With GGA-PBEsol, we obtain for NaNbO3 [C2/c] a highest zone-centre vibration of the computed cell of 768.3 cm⁻¹.

With GGA-PBE, we obtain for TaInSrBaO6 [I4/mmm] (remark: doubtful) a hole mass (harmonic mean over directions) of 0.662 m_e.